First-principles data

crystal	space group	case	functional	room-temperature resistivity [μΩ·cm]
Ca₄Au	Pm3̄m	on the lattice of Ca4Ni	r2SCAN	22.1
La₄P₃Se	I4/mmm	on the lattice of Y4P3Se	PBEsol	22.0
WMoRu4Rh2	Amm2	-	r2SCAN	15.0
La₂Pd₂Ge	Immm	-	PBEsol	43.4
TiW₃B₄	Pmm2	-	r2SCAN	16.7
Mg2Pt4Pd2B	I4/mmm	-	r2SCAN	13.8
Ba₂Sr₂Ag	P4/mmm	-	r2SCAN	47.3
Ta₃W₂Mo	Cmm2	-	PBEsol	8.4